Simulation summary

[Boltzmann equation in r²SCAN+U, with La's mass set to 45] lanthanum iron borate [R32, no. 155], temperature: 600, mass of: La, mass: 45.0: average frequency-normalised phonon broadening at 600 K from Boltzmann transport in r2SCAN+U with a modified mass for one element = 4.23 %, coherence fraction κC/κL at 600 K (r2SCAN+U, BTE, one element's mass changed) = 34.98 %, proportion of heat-carrying phonon scattering caused by 4-phonon interactions at 600 K (Peierls-Boltzmann equation, r2SCAN with a Hubbard U correction, one element assigned a different mass) = 26.2 %, κ-weighted median phonon MFP at 600 K with mass substitution on one element (Boltzmann transport, r2SCAN with Hubbard U) = 3.9 nm